DFT results

- NaAgTe (P4/nmm): PBEsol B0 33 GPa
- InSb: PBE B0 37 GPa; vs observed: bulk modulus = 47.4 GPa (zincblende)